[r2SCAN+rVV10, from the optical spectrum] hexagonal In3Cu2Y3 (P-62m): intraband plasma energy ħω_p = 4.16 eV
[Boltzmann equation in r2SCAN+U] TiMnO3-II (remark: without scattering by spins): r2SCAN+U Boltzmann-transport phonon thermal conductivity anisotropy factor (highest/lowest direction) at T = 300 K = 1.02, smallest principal value of the r2SCAN+U lattice thermal conductivity tensor at 300 K = 7.40 W/mK, average lattice thermal conductivity at 300 K from the Boltzmann transport equation with r2SCAN+U = 7.50 W/mK
[DFT (r2SCAN)] Sc6Ni2Si (Immm): bulk modulus K = 82 GPa
[DFT (r2SCAN)] hexagonal Mo2Tl3LiO8 (P63mc): rigidity modulus = 9 GPa, Young's modulus E = 26 GPa
[hybrid DFT (HSE06)] Ruddlesden–Popper TiLaLiO4: E_form = -3.18 eV atom⁻¹
[DFT (r2SCAN)] CaZnAl3 (I4mm): calculated band gap = 0.00 eV
[r2SCAN+rVV10] orthorhombic RuNb8(133) (Fmmm): work function φ = 4.56 eV
[DFT (r2SCAN)] L21 SnCuRh2: rigidity modulus = 72 GPa, Young's modulus E = 194 GPa
[hybrid DFT (HSE06)] cubic Nb4Ba3O12 (Im-3m): E_form = -2.92 eV atom⁻¹
[DFT (r2SCAN)] rock salt LaAs (Fm-3m) (remark: without spin-orbit coupling): calculated band gap = 0.08 eV
[DFT (r2SCAN)] orthorhombic Au3NiY4 (Amm2): rigidity modulus = 23 GPa, Young's modulus E = 63 GPa
[AMSET without the carriers' screening of phonons (r2SCAN's bands fitted to HSE06's, with spin-orbit coupling)] tetragonal MgCu2SiSe4 (I-42m): p-type carrier mobility at 600 K computed with AMSET = 18 cm²/(V s), peak thermoelectric power factor (PF) for holes calculated with AMSET at 600 K = 18.2 μW/(cm K²), Seebeck coefficient calculated with AMSET at 600 K and a hole concentration of 10¹⁹ cm⁻³ = 439 uV/K, ZT_max (p-type, T = 600 K, κ_ph assumed) = 0.59, second-best-axis μ_p at 600 K computed with AMSET = 19 cm²/(V s), polar optical phonon scattering rate of holes in the pure crystal at 600 K = 96.8 per ps
[AMSET without the carriers' screening of phonons (r2SCAN's bands fitted to HSE06's, with spin-orbit coupling)] tetragonal AlZnBS4 (I-4): relative contribution of polar optical phonons to hole scattering in the pure crystal at 600 K = 96 %, p-type power factor anisotropy at 600 K (AMSET, best-axis peak over worst-axis value at the same doping) = 1.8, AMSET best-axis power factor S²σ at optimal hole doping at 600 K = 11.1 μW/(cm K²), p-type conductivity at p = 10¹⁹ cm⁻³ and 600 K (AMSET) = 4 S/cm, hole mobility at p = 10¹⁹ cm⁻³ and 600 K (AMSET) = 2 cm²/(V s)
[DFT (r2SCAN)] orthorhombic Sc2GeAs (Cmcm): net magnetic moment μ = 0.00 μ_B/atom
[DFT-PBEsol] rhombohedral Ni3C(10-14), treated as non-magnetic: work function φ = 4.81 eV
[DFT (r2SCAN)] hexagonal CoFe4Th (P-6m2): bulk modulus K = 137 GPa